Calculated properties

Ag$_{2}$CdVTe$_{4}$ (I$\bar{4}$2m), ε_[001] = -0.5%, uniaxial
functional: DFT (r2SCAN)
lowest zone-centre optic mode frequency (negative when imaginary): 32.54 cm⁻¹

Sc$_{2}$AsS (R$\bar{3}$m)
functional: hybrid DFT (HSE06)
remark: doubtful: it includes the strain energy of another functional's geometry
E$_{form}$: -1.84 eV/atom

IrRhPt10 (C2/m), +4.5% biaxial strain in the (001) plane, other dimensions held
functional: DFT (PBEsol)
lowest zone-centre optic mode frequency (negative when imaginary): 67.56 cm⁻¹

HfTi2N2 (Immm), at 10 GPa
functional: vdW-DF3-opt2
volume per atom: 11.7 Å^3/atom

Sc$_{2}$PbTiO$_{6}$ (R3)
functional: r2SCAN+rVV10
hole effective mass m$_{h}$* harmonically averaged over directions: 6.574 mₑ

Pb2SnGeP4 (I-4)
functional: SCAN0
volume per atom: 25.3 Å^3/atom

HfZr2S4Se2 (Cm)
functional: vdW-DF3-opt1
calculated band gap: 0.56 eV

HfNb$_{3}$Ti$_{2}$N$_{6}$ (P3m1), in the unit cell of HfNb$_{3}$V$_{2}$N$_{6}$
functional: DFT (PBEsol)
electrical resistivity at 300 K: 53.7 μΩ·cm